RPBE//r²SCAN+rVV10 predicts that the reaction O-Ni(iPr-amd)* + N2H4 → O-Ni(NHNH2)* + HiPr-amd (co-reactant's ligand exchange; following O-H* + Ni(iPr-amd)2 → O-Ni(iPr-amd)* + HiPr-amd; the grafted Ni is bonded to one O and one OH of the surface; iPr-amd = N,N'-diisopropylacetamidinato) on hydroxylated α-cristobalite SiO₂(101) with 4.9 single silanols per nm² (1.63 nm² cell) (remark: r2SCAN+rVV10 missed its lab check on barriers; a higher saddle may lie on the way; a spin crossing wasn't calculated; the path ends above the lowest product, and the step's own rise may be far lower; the reference surface isn't in its lowest form; the reference surface relaxed to a lower form; the surface rearranged as it relaxed) has an Ea,overall incl. desorption (largest energy increase from any state to a later one) of 0.82 eV.